First-principles data

crystal & space group & case & method & remark & result \\
\hline
ordered AlP$_{0.5}$As$_{0.5}$ & P3m1, no. 156 & +1.5% uniaxial strain along [11-20], other dimensions held & LDA & without LO-TO splitting & highest-frequency Γ mode without LO–TO splitting 458 cm⁻¹ \\
ordered Ta$_{0.5}$Nb$_{0.5}$N & P3m1, no. 156 & - & GGA-PBEsol & - & atomic volume 12.8 Å^3/atom \\
Sr$_{6}$N$_{2}$PSb & P4/mmm, no. 123 & - & GGA-PBEsol & doubtful: the gap is so narrow that the bands may be inverted & m$_{h}$* (harmonic average over directions) 0.214 m0 \\
VPtS$_{4}$ & C2/m, no. 12 & - & PBE+D3(BJ) & - & D(E) averaged from about 0.2 eV below to about 0.2 eV above E$_{F}$ 0.354 states/eV per atom; spin polarisation near the Fermi level 74.54 %; maximum spin magnetic moment on a single atom 1.126 μB \\
rock-salt ZrO & Fm-3m & - & PET-OMat-S (machine-learned potential) & without LO-TO splitting & highest-frequency Γ mode without LO–TO splitting 385 cm⁻¹ \\
GeHfO$_{2}$S & P4/mmm, no. 123 & - & GGA-PBE & - & theoretical E$_{g}$^dir 0.969 eV \\
Hf$_{2}$NbCr$_{2}$N$_{5}$ & R3m, no. 160 & - & MACE-MPA-0 (machine-learned potential) & - & stiffness matrix element C44 136.6 GPa; ν (Hill average) 0.303; polycrystalline longitudinal sound velocity 6.240 km/s; polycrystalline transverse sound velocity 3.317 km/s; θ$_{D}$^el 505.9 K \\
TaNb5N6 & P-6m2 & -1.2% biaxial strain in the (0001) plane & PW91 & - & D(E) averaged from about 0.4 eV below to about 0.4 eV above E$_{F}$ 0.193 states/eV per atom \\